Computed values

Crystal  Space group  System  Method  Remark  Result
gas-phase reaction Rh(hfac)(CO)2 + AlCl3 → RhCl(CO)2 + Al(hfac)Cl2  -  hfac: hexafluoroacetylacetonate  ωB97M-V//ωB97X-D3(BJ)  -  Eckart tunneling factor at the highest transition state (100 °C) 1; Eckart tunneling factor at the highest transition state (200 °C) 1; Eckart tunneling factor at the highest transition state (300 °C) 1; Eckart tunneling factor at the highest transition state (400 °C) 1
cubic gallium(III) arsenide (GaAs)  F-43m, No. 216  Zn substituting for Ga at the Ga-core Lomer edge dislocation, Burgers vector 1/2⟨110⟩, line along ⟨110⟩, glide plane (001), core structure: 5/7 ring, one defect per 16.0 Å of line  dielectric-dependent r2SCAN hybrid on r2SCAN geometries  the same calculation in r2SCAN missed its lab check in Si; may be much too strong, as the cell's other dislocations add to the shear; includes the potential of a charged line, which depends on the cell; the crystal between the cell's cores is strongly sheared  binding energy to the dislocation (positive if they attract, charge -1) 0.07 eV